formula  symmetry  case  method  remark  result
antimony trisulfide (Sb$_{2}$S$_{3}$)  #12  -  r2SCAN + SOC  The undoped crystal's own electrons and holes change the coefficient by 10 μV/K or more up to 10¹⁸ per cm³ at 900 K, and the second set's often at heavier doping and lower temperature too. Those values hang on the gap, and on giving electrons and holes the same relaxation time. r2SCAN usually makes a gap too narrow. HSE06 gives these bands a gap of 1.69 eV  Seebeck coefficient at zero doping and 900 K with 1/τ(E) ∝ DOS(E) -666 μV/K
hexagonal palladium silicide  -  -  DFT-r2SCAN  -  percent change in lattice parameter a per 1% change in volume 0.22; percent change in lattice parameter c per 1% change in volume 0.56
HgBeS$_{2}$  #33  -  DFT-r2SCAN  -  mean Hg on-site force constant 75 N/m; mean Be on-site force constant 123 N/m; mean S on-site force constant 149 N/m
BaHf(PO4)2  P-3m1  -  DFT-r2SCAN  -  enthalpy of formation -3.1 eV atom⁻¹
Hf2Ni2AlBi  I-42d, #122  -  DFT-r2SCAN  -  electron polaron coupling constant α 0.182; stabilisation energy of the electron polaron 5.4 meV; electron effective mass including polaronic renormalisation 0.57 m0; hole Fröhlich coupling constant 0.292; hole-polaron binding energy E$_{b}$ 8.7 meV; mean energy of the longitudinal polar phonons 30 meV
Sr$_{3}$CoPtO$_{6}$  #15  -  r2SCAN+U  -  magnetic moment per atom 0.3 Bohr magnetons per atom
wurtzite cadmium oxide  -  -  r2SCAN + SOC  The undoped crystal's own electrons and holes change the coefficient by 10 μV/K or more up to 10¹⁹ per cm³ at 300 K, up to 10²⁰ at 600 K and up to 10²⁰ at 900 K, and the second set's often at heavier doping and lower temperature too. Those values, of which some even have their sign reversed, hang on the gap, and on giving electrons and holes the same relaxation time. r2SCAN usually makes a gap too narrow. HSE06 gives these bands a gap of 1.10 eV  thermoelectric power of the undoped crystal at 300 K -231 μV/K; thermoelectric power of the undoped crystal at 600 K -133 μV/K; thermoelectric power of the undoped crystal at 900 K -108 μV/K
HfNb3O6  R-3  electrons  HSE06 + SOC  -  Seebeck coefficient at 300 K and a carrier concentration of 1e+18 cm⁻³ -730 μV/K; Seebeck coefficient at 300 K and a carrier concentration of 1e+19 cm⁻³ -531 μV/K; Seebeck coefficient at 300 K and a carrier concentration of 1e+20 cm⁻³ -333 μV/K; Seebeck coefficient at 300 K and a carrier concentration of 1e+21 cm⁻³ -136 μV/K
AgMgGaF$_{6}$  #163  holes  HSE06 + SOC  The holes are so heavy that they may hop rather than move in bands, which the calculation assumes  Seebeck coefficient at 600 K and a carrier concentration of 1e+18 cm⁻³ 846 μV/K; Seebeck coefficient at 600 K and a carrier concentration of 1e+19 cm⁻³ 648 μV/K; Seebeck coefficient at 600 K and a carrier concentration of 1e+20 cm⁻³ 449 μV/K; Seebeck coefficient at 600 K and a carrier concentration of 1e+21 cm⁻³ 249 μV/K
Sr$_{6}$HfO$_{8}$  #225  electrons  HSE06 + SOC  -  peak thermoelectric power factor per relaxation time at 300 K for a thermopower magnitude of 100 μV/K or more 2.8 ×10¹⁰ W/(m K² s); peak thermoelectric power factor per relaxation time at 600 K for a thermopower magnitude of 100 μV/K or more 11 ×10¹⁰ W/(m K² s)
ZnCrP$_{2}$O$_{7}$  #2  -  r2SCAN+U and HSE06  -  maximum polar-mode LO frequency ω$_{LO}$ 1257 1/cm
boron thiophosphate (BPS$_{4}$)  #23  -  r2SCAN+rVV10 and r2SCAN  -  C$_{11}$ 178 GPa; C$_{12}$ -1.7 GPa; C$_{13}$ 6.0 GPa; C$_{22}$ 15.5 GPa; C$_{23}$ 11.7 GPa; C$_{33}$ 15.0 GPa